{"formula": "CrFCl₂", "sg": "No. 71", "xc": "r²SCAN+rVV10+SOC", "magnetic moment [μB/atom]": 0.75}
{"formula": "ScAs", "sg": "P63/mmc", "xc": "r2SCAN meta-GGA", "bulk modulus [GPa]": 91}
{"formula": "MgPb₃Se₄", "sg": "No. 166", "case": "-0.75% axial strain in the [1-100] direction", "xc": "r2SCAN meta-GGA", "electron effective mass [m_e]": 0.24}
{"formula": "MoNbSe₄", "sg": "No. 38", "xc": "GFN1-xTB (tight binding)", "remark": "doubtful: it relaxed to a cell whose proportions differ from the given one's by over 8%", "volume [Å³/atom]": 18.8}
{"formula": "FeBa₄", "sg": "No. 221", "xc": "r²SCAN+SOC", "magnetic moment [μB/atom]": 0.45}
{"formula": "SnSi₅N₈", "sg": "No. 6", "case": "shear strain of +2.25% between the [010] and [001] directions", "xc": "DD-RSH-CAM", "remark": "doubtful: differences from other cells or methods may come from unequal k-meshes, smearings or other settings", "onset of strong absorption (10 per μm) [eV]": 6.463}
{"formula": "InNiPdSb", "sg": "No. 99", "xc": "LAK", "density of states within about 0.2 eV of the Fermi level [states/eV per atom]": 0.382, "mean Fermi velocity [10⁵ m/s]": 5.770}
{"formula": "VTiB₂", "sg": "No. 26", "xc": "r2SCAN meta-GGA", "lattice constant a [Å]": 2.993, "lattice constant b [Å]": 4.455, "lattice constant c [Å]": 5.877, "density [g/cm³]": 5.105, "mean distance to the nearest neighbour [Å]": 2.031, "shortest distance from B to its first shell of neighbours [Å]": 1.785}
{"formula": "Rb₂Sn₂PBi", "sg": "No. 156", "xc": "SevenNet-l3i5 (machine-learned potential)", "lowest optical phonon at the zone centre (negative if imaginary) [cm⁻¹]": 21.22}
{"formula": "Hf₃Si₂GeN₈", "sg": "No. 8", "case": "at 10 GPa", "xc": "HSE06 hybrid DFT", "electron effective mass [m_e]": 0.28}
{"formula": "Cd2Mg6S5Te3", "sg": "P3m1", "case": "-0.5% biaxial strain in the (0001) plane", "xc": "r2SCAN meta-GGA", "calculated band gap [eV]": 0.95}
{"formula": "PbLa2O4", "sg": "Cmcm", "xc": "HSE06 hybrid DFT", "volume [Å³/atom]": 17.9}